Simulation summary

AMSET (r2SCAN's bands fitted to HSE06's, with spin-orbit coupling) gives molybdenum sulfide selenide (MoSeS) (P-6m2) (temperature: 300, bands: hse06, carriers: holes, doping: 19) a rate at which polar phonons scatter holes in the pure crystal at 300 K of 1.5 per ps and a Seebeck coefficient with 10¹⁹ holes per cm³ at 300 K by AMSET of 293 μV/K.